r²SCAN predicts that copper nickel oxide (CuNiO<sub>2</sub>) in Cmcm has a net magnetic moment of 0.00 μB per atom.

r²SCAN+rVV10 predicts that potassium peroxide in Cmce has a bulk modulus of 40 GPa.

PBE+U gives Ba2CrOsO6 in P63mc a theoretical band gap of 0.73 eV.

HSEsol predicts that NaAlPo2 in I4/mcm has a theoretical least direct gap of 1.48 eV, a density of 6.40 g/cm³ and an energy above competing phases of -47 meV/atom.

r²SCAN gives Mg2CdSb2 in P-4m2 a volume of 29.8 Å³ per atom.

r²SCAN predicts that CsRb2Rh in Fm-3m has a formation energy of 0.62 eV per atom.

r²SCAN predicts that calcium pyrosulfate in P2<sub>1</sub> has a formation energy of -1.92 eV per atom.

r²SCAN gives cesium potassium oxide (CsKO) in P4/nmm a formation energy of -1.11 eV per atom.

r²SCAN predicts that trilithium heptaphosphide in R3m has a shear modulus of 11 GPa and a Young's modulus of 28 GPa.

HSE06 gives nickel platinum phosphide (Ni<sub>2</sub>PtP<sub>6</sub>) in P2<sub>1</sub> a theoretical band gap of 0.00 eV.

r²SCANh predicts that AlBaGeH in P3m1 has a theoretical least direct gap of 1.83 eV, a density of 4.61 g/cm³ and an energy above competing phases of -93 meV/atom.

GGA-PBE predicts that tetragonal zircon bismuth vanadate has a net magnetic moment of 0.00 μB per atom.

r²SCAN+U predicts that lithium iron aluminum oxide (Li<sub>2</sub>FeAlO<sub>4</sub>) in C222<sub>1</sub> has a volume of 11.0 Å³ per atom.

r²SCAN gives lithium palladium oxide (Li<sub>2</sub>Pd<sub>3</sub>O<sub>7</sub>) in P3 a volume of 11.7 Å³ per atom.

r²SCAN+U gives potassium cobalt palladium fluoride (KCoPdF<sub>6</sub>) in P2/m a theoretical least direct gap of 0.72 eV.

r²SCAN gives potassium copper hydride (KCuH<sub>2</sub>) in Fddd a theoretical band gap of 1.76 eV.

r²SCAN gives tungsten iridium boride (WIrB<sub>4</sub>) in Pmma a density of 12.48 g/cm³, an energy above competing phases of 6 meV/atom, a cohesive energy of 6.93 eV/atom and a states at Fermi level of 0.24 per eV per atom.

r²SCAN predicts that potassium barium antimonide (K<sub>2</sub>Ba<sub>5</sub>Sb<sub>4</sub>) in P-42m has a net magnetic moment of 0.00 μB per atom.

HSE06 predicts that KBC<sub>7</sub> in R-3m has a theoretical band gap of 0.70 eV.

r²SCAN gives cesium telluride in P4<sub>2</sub>/mnm a density of 2.97 g/cm³ and a cohesive energy of 2.33 eV/atom. Measurements on Cs2Te (Pnma) find a density of 4.3 g/cm³ (pycnometric).

GGA-PBE predicts that GdFe<sub>2</sub>Ni<sub>3</sub> intermetallic in P6/mmm has a largest atomic moment of 7.06 μB, a magnetisation of 0.08 T, a size of the spin polarisation at Fermi level of 57 % and a lead of parallel spins over the best other order of -15 meV per magnetic atom.

r²SCAN+U predicts that Li2NiO2F in C2/m has a mass that the first step gives off as O2 of 6.5 %.

GGA-PBE gives nickel arsenide (Ni<sub>9</sub>As) in P-1 a density of 8.99 g/cm³, an energy above competing phases of 30 meV/atom, a cohesive energy of 4.63 eV/atom and a states at Fermi level of 1.81 per eV per atom.

r²SCAN gives manganese gallium nitride (MnGaN<sub>2</sub>) in I-42d a volume of 11.5 Å³ per atom.